DFT results

[GGA-PBEsol] (121) MgCoGa surface (Imma, no. 74): surface energy per unit area = 1.42 J/m^2
[r²SCAN+rVV10] galena (PbS) (Fm-3m), (100) surface: surface energy per unit area = 0.39 J/m^2
[r²SCAN] (010) FeRhS4 surface (P21/c, no. 14): surface energy per unit area = 0.55 J/m^2
[r²SCAN] (110) tetragonal trinickel phosphide surface, nonmagnetic calculation: surface energy per unit area = 1.44 J/m^2